formula & case & method & remark & result \\
\hline
Si(001)-(2×1):H & reaction Si2H6(g) + H* → Si2H5* + H2(g) (exchange with a surface group; the molecule's Si atom gives one of its own H atoms to the leaving group, and takes the surface's) at a surface Ge atom next to Ge, slab model with a 2.36 nm² lateral cell & transition-state theory on rev-vdW-DF2//r2SCAN+rVV10 & not checked against measurements & log rate (base 10, s⁻¹ per free site) with the gas at 1 Torr as the initial state, at 400 °C -9.5; log rate (base 10, s⁻¹ per free site) with the gas at 1 Torr as the initial state, at 600 °C -6.4; log rate (base 10, s⁻¹ per free site) with the gas at 1 Torr as the initial state, at 800 °C -4.5; log rate (base 10, s⁻¹ per free site) with the gas at 1 Torr as the initial state, at 1000 °C -3.1; log10 of the surface reaction rate constant in s⁻¹, starting from the adsorbed state, at 400 °C -1.2; log10 of the surface reaction rate constant in s⁻¹, starting from the adsorbed state, at 600 °C 2.3 \\
α-cristobalite SiO2(101) with 4.9 single silanols per nm² & etch step (*O)3Si(SH) + HF(g) → (*O)2SiF(SH) + *OH (HF breaking the Si-O back bond), 1.63 nm² cell & transition-state theory on r2SCAN+rVV10 & this method missed its lab check on barriers & log10 of the rate of passage through the TS in s⁻¹ per free site from the gas-phase reactant at 1 Torr and 25 °C -10.7; log10 of the rate of passage through the TS in s⁻¹ per free site from the gas-phase reactant at 1 Torr and 250 °C -5.2; log10 of the rate of passage through the TS in s⁻¹ per free site from the gas-phase reactant at 1 Torr and 600 °C -2.3; log10 k (k in s⁻¹, reaction from the adsorbed state, 25 °C) -10.2; log10 k (k in s⁻¹, reaction from the adsorbed state, 250 °C) -0.7; log10 k (k in s⁻¹, reaction from the adsorbed state, 600 °C) 4.3 \\
Si(100)-(2×1):F with one F per dimer atom & etch step (*O)(*Si)(*SiF)SiF + HF(g) → (*O)(*SiF)SiF2 + *SiH (HF breaking the Si-Si back bond; O inserted in one of its back bonds), simulation box with 1.18 nm² in-plane area & transition-state theory on rev-vdW-DF2//r2SCAN+rVV10 & r2SCAN+rVV10 missed its lab check on barriers & log10 of the rate of passage through the TS in s⁻¹ per free site from the gas-phase reactant at 1 Torr and 25 °C -15.0; log10 of the rate of passage through the TS in s⁻¹ per free site from the gas-phase reactant at 1 Torr and 250 °C -7.2; log10 of the rate of passage through the TS in s⁻¹ per free site from the gas-phase reactant at 1 Torr and 600 °C -3.0; log10 k (k in s⁻¹, reaction from the adsorbed state, 25 °C) -11.7; log10 k (k in s⁻¹, reaction from the adsorbed state, 250 °C) -1.5; log10 k (k in s⁻¹, reaction from the adsorbed state, 600 °C) 3.9 \\
clean Ge(001)-2×1, strained by −3.0% in its plane & reaction Si2H6(g) → Si2H5* + H* (dissociative adsorption) at the two atoms of one dimer (bare Ge and bare Ge), 2.41 nm² cell & transition-state theory on r2SCAN+rVV10 & this method missed its lab check on barriers & log rate (base 10, s⁻¹ per free site) with the gas at 1 Torr as the initial state, at 300 °C 1.4; log rate (base 10, s⁻¹ per free site) with the gas at 1 Torr as the initial state, at 400 °C 1.4; log rate (base 10, s⁻¹ per free site) with the gas at 1 Torr as the initial state, at 500 °C 1.5; log10 of the surface reaction rate constant in s⁻¹, starting from the adsorbed state, at 300 °C 8.3; log10 of the surface reaction rate constant in s⁻¹, starting from the adsorbed state, at 400 °C 8.9; log10 of the surface reaction rate constant in s⁻¹, starting from the adsorbed state, at 500 °C 9.4 \\